First-principles data

## AuCuO2 (#166)
PBE results
remark: doubtful
magnetic moment: 0.27 μB per atom

## V2TiHfO8 (#44), (001) in-plane biaxial strain of +0.8%
PBE+rVV10L results
magnetic moment: 0.17 μB per atom